wurtzite aluminium nitride, Pb substituting for Al (Pb_Al), net charge -1 e
functional: r2SCAN meta-GGA
smallest eigenvalue of the on-site force-constant matrix of Pb: 15.8 eV/Å²
intermediate principal value of the onsite force-constant tensor Φii of the lead atom: 15.8 eV/Å²
maximum principal value of the onsite force-constant tensor Φii of the lead atom: 16.0 eV/Å²

the aqueous cleavage of the Si-O bond of SiF3-OB(OH)3⁻ (a cluster model of borosilicate glass) by acid hydrolysis with H3O⁺, 3 further explicit waters, etchant at 1 mol/L, associative path
functional: r2SCAN-D4/SMD//B3LYP-D4
remark: this method missed its lab check
complexation free energy at 25 °C (reactant complex minus separated reactants): -12.4 kJ mol⁻¹
G_rel of the 1st TS (forming Si–O bond, 25 °C, zero at separated reactants): 9.3 kJ mol⁻¹
Gibbs free energy at 25 °C of adduct intermediate Int1 referenced to the infinitely separated reactants: 1.1 kJ mol⁻¹
Gibbs energy ΔG of transition state 2 (transfer of hydrogen) relative to the infinitely separated reactants at 25 °C: 10.2 kJ mol⁻¹
second-intermediate free energy referenced to the free reactants (adduct, 25 °C): 0.6 kJ mol⁻¹
ΔG(separated reactants → H-transfer TS3) at 25 °C: 2.4 kJ mol⁻¹